ωB97X-D3(BJ) gives the transition state for gas-phase ligand exchange between PtH(CH3)(CO)2 and BH3 to give PtH2(CO)2 and BH2CH3 (singlet path) an incipient B–C bond distance of 2.20 Å and a Mayer bond order between the bond-forming B and C atoms of 0.32.

ωB97X-D3(BJ) gives the transition state of the gas-phase protolysis B(CH3)3 + CH3CH2OH → B(CH3)2(OCH2CH3) + CH4 (singlet path) a length of the B-C bond being cleaved of 1.82 Å, a B–C Mayer BO (bond being broken) of 0.73, a length of the H-O bond being cleaved of 1.23 Å, a H–O Mayer BO (bond being broken) of 0.42, an incipient B–O bond distance of 1.61 Å and a Mayer bond order between the bond-forming B and O atoms of 0.69.

ωB97X-D3(BJ) predicts that a ligand-transfer intermediate in the gas-phase reaction InH(CH3)2 + BH3 → InH2(CH3) + BH2CH3 (singlet, with both the old and the new bonds) has a B–C separation for the bond created by the reaction of 1.67 Å and a bond order (Mayer) of the B–C bond formed on going from reactants to products of 0.94.

ωB97X-D3(BJ) predicts that the gas-phase ligand exchange BBr2CH3 + Al(CH3)3 → BBr(CH3)2 + Al(CH3)2Br has a B-C distance (new bond, first product) of 1.56 Å, a Mayer bond order of the new B-C bond in the first product of 1.21, a q_B (Hirshfeld, product 1) of 0.18 e, a distance between the newly bonded Al and Br atoms in the second product of 2.27 Å, a Mayer bond order of the second product's new aluminum–bromine bond of 1.12 and a Hirshfeld charge at the Al center of the second product of 0.55 e.